First-principles data

According to binary-encounter-Bethe (BEB) theory on G0W0 levels//ωB97X-D3(BJ), gaseous Ir(CO)2(NO) (name: dicarbonyl(nitrosyl)iridium) (remark: not checked against measurements) has a total electron-impact ionization cross section at 70 eV of 15.6 Å², a total electron-impact ionization cross section at 100 eV of 15.6 Å², a total electron-impact ionization cross section at 200 eV of 13.1 Å², a total electron-impact ionization cross section at 500 eV of 8.05 Å² and a total electron-impact ionization cross section at 1000 eV of 4.97 Å². According to HSE06, the complex formed by substitutional Zn on the Al site and substitutional La on the Al site in sapphire (Al2O3) (charge 0, spin 1/2, about C1 symmetry, nucleus: Al with 6 O at 1.80 to 1.98 Å, 1.97 Å from the atom with the most spin) (remark: the sign means little, as η is near 1) has a quadrupole coupling eQVzz/h of ²⁷Al of 4.12 MHz and a field-gradient asymmetry η of 0.94. At the HSE06 ΔSCF level, a C atom (bonded to 1 C at 1.58 Å and 3 Si at 1.91 to 1.95 Å; 1.7 Å from the defect's centre; 3.2 Å into the 4H-SiC from the interface at the C face (000-1) of 4H-SiC) at a Si vacancy (charge +1; spin moment 1 μB; 3.8 Å into the 4H-SiC from the interface at the C face (000-1) of 4H-SiC) in a stack of SiO2/4H-SiC stack with (0001) and (000-1) interfaces (remark: atoms' shifts narrowly missed their lab check; one small model of the interface; the mean of any spin-split line; atoms move off their sites) shows a core-level C 1s binding-energy shift (relative to the same atom without the defect) of 1.12 eV. According to LAK on r²SCAN geometries, an In atom (bonded to 6 O; 3.92 Å from the defect) at an O vacancy holding two H (charge 0; as two H on metals; the missing O was bonded to 1 In and 2 Ga; nearest metals In at 1.9 Å, Ga at 2.0 Å, Ga at 2.5 Å, Ga at 3.2 Å and Ga at 3.6 Å) in a-In–Ga–Zn–O with cation ratio In:Ga:Zn = 2:3:1 (remark: such values missed their lab check, which had only other elements; a learned potential made the glass; includes a lasting rearrangement of the glass) has a quadrupole coupling C_Q of ¹¹⁵In of 260 MHz. At the DD-r²SCAN level, Sr on Hf's site next to a vacancy of O in monoclinic HfO2 (space group P21/c) (in its lowest form at each charge) (remark: not checked against measurements) shows a relaxation volume (charge -1, Fermi level at the valence band top) of 8.7 Å³ and a relaxation volume (charge -1, Fermi level at the conduction band bottom) of 7.4 Å³. According to RPBE//r²SCAN+rVV10, the reaction O-Y(C5H5)2* + H2O → O-Y(C5H5)(OH)* + CpH (co-reactant's ligand exchange; following O-H* + YCp3 → O-Y(C5H5)2* + CpH; the grafted Y is bonded to one O and one OH of the surface) on hydroxylated bixbyite Y2O3(111), with 3.1 bridging OH per nm² (1.94 nm² cell) (remark: not checked against measurements) has an adsorption energy before reaction (negative if bound) of -0.54 eV, a reaction energy (from the separated reactants to the separated products) of -0.57 eV, a reaction energy (from the separated reactants to the separated products, at the best site found) of -0.75 eV, a reaction energy (from the separated reactants to the adsorbed products, before desorption) of -0.15 eV and a desorption energy of the gaseous product of -0.42 eV. At the transition-state theory on r²SCAN+rVV10 level, the reaction Ge-Se + HCl → Ge-Cl + H-Se of one molecule with one Ge-Se bond in GeSe glass (at one 2.43 Å bond picked as typical, with the attacked Ge bonded to 2 Se and 1 Ge, and the leaving Se to 2 Ge at an angle of 104° to the bond) (remark: not checked against measurements; a learned potential made the glass; may be several orders of magnitude too high; the attacked bond doesn't fully break; no tunnelling or back reaction) shows a log10 of the rate constant in s⁻¹ (once the molecule is beside the bond, 25 °C) of 3.0 and a log10 of the rate per bond in s⁻¹ (in equilibrium with the gas at 1 bar, 25 °C) of -9.6. According to harmonic transition-state theory on optB88-vdW//rev-vdW-DF2, the elementary step Rh(CH2CHCH2)(CO)2* → Rh(CH2CHCH)(CO)2* + H* on O-covered Rh(111) with 7.9 preadsorbed O atoms per nm² (1.01 nm² cell) (remark: the same calculation in rev-vdW-DF2 missed its lab check on clean surfaces' barriers; the barrier may be too high, as the path starts above the reactants' lowest state; the layer rearranges into a higher form than its reference, and a lower one may exist; the search may have missed a lower arrangement of the layer; may be too fast, as any rise to the separated fragments isn't counted) has a log10 of the reaction probability per collision from the gas (300 °C, if the layer doesn't block it) of -1.7.